First-principles data

## InGaZnO₄ (amorphous, low density, 5.53 g/cm³), O atom (bonded to 2 Ga and 1 Zn; 2.49 Å from the defect) at an O vacancy (charge +2; the missing O was bonded to 2 Ga and 2 Zn; nearest metals Zn at 2.1 Å, Ga at 2.3 Å, Ga at 2.4 Å, Zn at 2.4 Å and Ga at 2.9 Å)
r2SCAN results
remark: not checked against measurements; a learned potential made the glass; without the cell's charged background, about 0.2 eV higher per unit of positive charge; with the core hole its sign may differ
initial-state chemical shift of the O 1s binding energy from its mean in the defect-free film: 1.05 eV
initial-state oxygen 1s core-electron binding energy minus that of the same atom without the defect: 0.84 eV